First-principles data

| Crystal | Symmetry | System | Functional | Result |
|---|---|---|---|---|
| Au1 Hf3 N1 | R-3c, no. 167 | - | DFT (PBE) | volume 17.1 Å³/atom |
| C15 ScIr$_{2}$ | Fd$\bar{3}$m, no. 227 | compare: structure | RPBE against the same structure | energy in RPBE above the lower structure in its try's report 34 meV per atom |
| Cu$_{2}$CoAlS$_{4}$ | P$\bar{4}$m2, no. 115 | - | DFT (r2SCAN) | volume 17.9 Å³/atom |
| NaInF4 | P2/c | - | DFT (r2SCAN) | formation energy -2.90 eV/atom |